| formula | case | method | remark | result |
|---|---|---|---|---|
| O_i near the a-HfO2/a-InGa3Zn2O8 interface | a-HfO2 at 0.0 Å from interface 2, charge state +2: 2 O, charge state -2: 2 Hf + 1 In + 1 Zn | HSE | one site in one model; the defect moves or rebonds away from this site | total spin moment in charge state 0 0.00 μ_B; minimum bond length at the O atom (O–Zn bond), charge state 0 2.036 Å; IAO atomic charge of O for the defect in charge state 0 -0.93 e |
| an O vacancy with added 2 H near the interface of orthorhombic HfO2(100) on amorphous SiO2 | 0.7 Å into the orthorhombic HfO2 from interface 1 | HSE | one site in one model | total spin moment in charge state -2 0.00 μ_B |
| O_N close to the SiO2–Si3N4 interface | a-Si3N4 side, 0.5 Å from interface 2, site with 3 Si nearest neighbors | HSE | one site in one model | total spin moment in charge state -1 0.00 μ_B; minimum bond length at the O atom (O–Si bond), charge state -1 1.619 Å; IAO atomic charge of O for the defect in charge state -1 -0.90 e |
| Ge vacancy with added H near the interface of pseudomorphic Si0.5Ge0.5 on Si(001) | z = 3.5 Å into Si0.5Ge0.5, with z = 0 at interface 1 | HSE | one site in one model | total spin moment in charge state -2 1 μ_B; minimum bond length at the H atom (H–Si bond), charge state -2 1.486 Å; IAO atomic charge of H for the defect in charge state -2 -0.07 e; highest Hirshfeld atomic spin density, on Si, q = -2 0.20 μ_B |
| complex of one sulfur vacancy and 2 fluorine atoms near the interface of amorphous HfO2 on single-layer MoS2 | 1.5 Å from interface 1 in monolayer MoS2 | HSE06+D3(BJ) | one site in one model | total spin moment in charge state -2 0.00 μ_B |
| Ge3≡Ge• dangling bond near the GeO2/Ge(110) interface | at a depth of 0.9 Å in the Ge from interface 1 | HSE | one site in one model | total spin moment in charge state 0 1 μ_B; closest-neighbor bond length of the Ge atom, to another Ge, charge state 0 2.426 Å; IAO atomic charge of Ge for the defect in charge state 0 0.02 e; highest Hirshfeld atomic spin density, on Ge, q = 0 0.52 μ_B |
| F at an O vacancy near the interface of SiO2 with the polar faces of 4H-SiC | 5.0 Å from interface 1 on the amorphous SiO2 side, Si-face (0001) 4H-SiC/SiO2 interface | HSE | one site in one model | total spin moment in charge state +1 0.00 μ_B; minimum bond length at the F atom (F–Si bond), charge state +1 1.756 Å; IAO atomic charge of F for the defect in charge state +1 -0.45 e |
| N-on-O substitution close to the Al2O3/Al0.25Ga0.75N(0001) heterointerface | a-Al2O3/Al0.25Ga0.75N(000-1) N-face, interface 2, 2.9 Å into the a-Al2O3, site bonded to 3 Al | HSE | one site in one model | total spin moment in charge state +3 2 μ_B; minimum bond length at the N atom (N–O bond), charge state +3 1.215 Å; IAO atomic charge of N for the defect in charge state +3 -0.22 e; highest Hirshfeld atomic spin density, on O, q = +3 0.86 μ_B |